When a 2D slab of SnHfS4 is calculated with HSE06@PBE, the computed smallest direct gap is 1.951 eV.
We ran DFT (PBEsol) on monoclinic ordered Pt2Ge0.5Si0.5 (space group C2/m, monoclinic) (at 3 gigapascals) and found that its DOS near E_F (about ±0.2 eV) is 0.249 states/eV per atom.
We ran DFT (PBE) on orthorhombic GeTiO4 (space group Pmn2_1, orthorhombic) and found that its computed smallest direct gap is 1.675 eV.
We ran PET-OMat-S (machine-learned potential) on HfNbC2 (space group P4/mmm) (+1.5% biaxial strain in the (001) plane) and found that its average volume per atom is 12.2 Å³/atom.